Simulation summary

- rhombohedral Hf2NiAl3 (space group R-3m, rhombohedral), manganese incorporated on the hafnium sublattice (Mn_{Hf}), substituted fraction x = 1/8: DFT (r2SCAN) (remark: doubtful: the run may have ended in a false, metastable or unconverged electronic or spin state) unit cell dimension a 5.174 Å, unit-cell parameter c 12.11 Å, average distance from the dopant site to its 16 nearest neighbors 2.981 Å, change in average atomic volume -2.773 %
- Pd2AuCu2, (001) film, about 9 Å thick ({110} on the underlying tetragonal axes), with Zn for the outermost Pd: HSEsol theoretical band gap 0.0 eV
- orthorhombic ZrPdIn2 (0 0 1) (space group Cmcm, orthorhombic), film thickness 10.4 Å: HISS E_vac − EF 4.2 eV
- CdZn3Te4 (space group Pmm2), neutral Zn vacancy (site 1 of 2), 32-atom cell: hybrid DFT (HSE06) theoretical maximum gap around the Fermi energy 1.915 eV, theoretical ε(lowest unoccupied) − ε(highest occupied) 0.000 eV
- CoMoAs2 (space group P63/mmc), (10-10) surface, 14.8 Å film: r2SCAN+rVV10 E_vac − EF 4.9 eV
- Hf2Zn (space group I4/mmm), (100) surface, 11.2 Å film: DFT-LDA E_vac − EF 3.9 eV
- tetragonal PtSe (1 1 0) (space group P42/m, tetragonal), film thickness 11.9 Å: DFT-LDA E_vac − EF 5.1 eV
- cubic VMo (1 1 0) (space group Pm-3m, cubic), film thickness 10.7 Å: DFT-LDA average DOS within approximately ±0.2 eV of the Fermi level 0.912 states/eV per atom
- monoclinic BaTiV2O8 (space group C2/m, monoclinic): DFT (PBEsol) (remark: without LO-TO splitting) top zone-centre optical mode 952 1/cm
- monoclinic In4GaAlSb6 (space group C2, monoclinic), tin incorporated on the indium sublattice (Sn_{In}) (site 1 of 4), 12.5% Sn doping: MS1 average DOS within approximately ±0.4 eV of the Fermi level 0.408 states/eV per atom
- WMo2Ru3 (space group P-6m2): PET-OMat-S (machine-learned potential) (remark: without LO-TO splitting) top zone-centre optical mode 211 1/cm
- tetragonal ThSiSe (space group I4/mmm, tetragonal), neutral selenium vacancy (V_{Se}), 30-atom supercell: r2SCAN+D4 average DOS within approximately ±0.4 eV of the Fermi level 0.264 states/eV per atom